DFT results

At the HSE06 + SOC level, free carriers (electrons) in lanthanum hypophosphite (La(H2PO2)3) (space group P-1) shows a maximum power factor per unit relaxation time (PF/τ) at 300 K of 12 ×10¹⁰ W/(m K² s), a maximum power factor per unit relaxation time (PF/τ) at 600 K of 14 ×10¹⁰ W/(m K² s) and a maximum power factor per unit relaxation time (PF/τ) at 900 K of 15 ×10¹⁰ W/(m K² s).

According to r²SCAN, Ag2Al2SnS6 (space group C2/m) (at a temperature of 300 K) has a percentage share of four-phonon interactions in the scattering of heat-conducting phonons of 16 and a coherences' conductivity κC as a percentage of total lattice thermal conductivity of 8.

According to r2SCAN+rVV10, In2BiAs (space group I-42d) has an absolute value of eQV_zz/h at the bismuth nucleus of 27.1 MHz and a highest pure quadrupole resonance frequency of bismuth of 4.52 MHz.

According to HSE06 + SOC, AgIn5Se8 (space group P-42m) has a Seebeck coefficient S of the undoped material at 600 K of -723 uV/K.

According to r2SCAN with HSE06 band edges, niobium on the zirconium site in Sr2ZrO4 (space group Pbam) has a classical NMP hole-capture barrier (initial charge state 0) of 1.47 eV.

At the r²SCAN level, Cr2Ni6Pt (space group C2/m) shows a principal component of the electric field gradient at the platinum site of -11.9 ×10²¹ V/m² and an asymmetry parameter of the electric field gradient at Pt of 0.51.

At the HSE06 + SOC level, electrons in 21H-SiC (space group P3m1) shows a largest ratio of power factor to scattering time at 300 K with a thermopower of at least 100 μV/K in magnitude of 3.7 ×10¹⁰ W/(m K² s), a largest ratio of power factor to scattering time at 600 K with a thermopower of at least 100 μV/K in magnitude of 7.3 ×10¹⁰ W/(m K² s) and a largest ratio of power factor to scattering time at 900 K with a thermopower of at least 100 μV/K in magnitude of 26 ×10¹⁰ W/(m K² s).

According to r2SCAN + SOC, Zr2Fe3Cu (space group P63/mmc) has a magnetocrystalline anisotropy constant of 1.06 MJ/m³ and an E_MCA of 0.19 meV per magnetic atom.

According to r²SCAN, the Mössbauer hyperfine parameters of 197Au in Au2NbAl (space group P4/mmm) has a Mössbauer quadrupole splitting of gold of -0.31 mm/s, a principal component of the electric field gradient at the gold site of -2.92 ×10²¹ V/m² and an asymmetry parameter of the electric field gradient at Au of 0.00.

According to HSE, ErBi2O4I (space group P4/mmm) (remark: 4f levels left out) has a bandgap calculated with spin–orbit coupling (SOC) of 1.78 eV and a theoretical direct gap Eg,dir with spin-orbit coupling included of 2.04 eV.

At the r2SCAN with HSE06 band edges level, lanthanum on the barium site in Ba3W2O9 (space group R-3c) (at the defect's most favorable μ limit) shows a formation energy (EF = Eg/2) of 0.13 eV.

At the r²SCAN level, Hf3Ni on amorphous SiO2 (remark: a learned potential made the glass; the effective work function missed its lab check) shows an unrelaxed work of separation of 2.741 J m⁻².

At the r2SCAN+rVV10 level, UGeTe4 (space group Cmc21) shows a bandgap calculated with spin–orbit coupling (SOC) of 0.35 eV.

At the HSE level, hafnium on the aluminum site next to chlorine on the oxygen site in alpha-alumina (space group R-3c) shows a complex binding energy for Cl_O⁺¹ + Hf_Al⁺¹ ⇌ (Cl_O-Hf_Al)⁺² (energy cost of separating the pair) of -0.47 eV and a complex binding energy for Cl_O⁺¹ + Hf_Al⁰ ⇌ (Cl_O-Hf_Al)⁺¹ (energy cost of separating the pair) of 0.29 eV.

According to r2SCAN+rVV10 and r2SCAN, AgCuIn2Te4 (space group I-4) has a polaron-renormalized hole effective mass of 0.54 mₑ.

At the r2SCAN + SOC level, HfMn4B2 (space group Cmmm) shows a magnetocrystalline anisotropy constant of 0.93 MJ/m³ and an E_MCA of 0.12 meV per magnetic atom.